Calculated properties

- Ge$_2$ZrSnO$_6$ [P4/mmm]: HSE06 computed energy band gap 2.52 eV
- Ag$_3$Pd$_5$ [C2/m], ordered C2/m structure with 46% unlike-atom pairs: HSE06 computed energy band gap 0.00 eV
- Ca2Co3Cd [R-3m], spins parallel: HSE06 computed energy band gap 0.00 eV
- Zr$_2$VS$_4$Se$_2$ [P3m1], pressurized to 2 GPa: PBEsol+DMFT computed energy band gap 0.00 eV
- triclinic C₁₂H₁₆Cl₂AuN₄O₈ [P1̄]: HSE06+D3(BJ) computed energy band gap 0.00 eV
- Sr$_2$InAg$_4$Ga$_3$ [P$\bar{4}$m2]: LDA computed energy band gap 0.00 eV
- K$_6$Fe$_2$O$_5$ [Cm]: PBEsol0 computed energy band gap 3.34 eV
- BaSnF₆ [Fm3̄m], +1.6% biaxial strain in the (111) plane: LDA computed energy band gap 5.66 eV
- SrBi$_2$O$_6$ [P$\bar{3}$1m], +2% uniaxial strain parallel to [11$\bar{2}$0]: HSE06 computed energy band gap 2.60 eV; vs lab value: unstrained SrBi2O6 (P-31m): optical gap = 2.0 eV (diffuse reflectance)
- WSTe [P2/m]: GGA-PBEsol computed energy band gap 0.00 eV
- Ba$_3$FeTa$_2$O$_9$ [P$\bar{3}$m1], (0001) in-plane biaxial strain of +3%, no out-of-plane cell relaxation: HSE06 computed energy band gap 2.44 eV
- H$_2$ZnF$_4$ [C2/m]: HSE06+D3(BJ) computed energy band gap 6.97 eV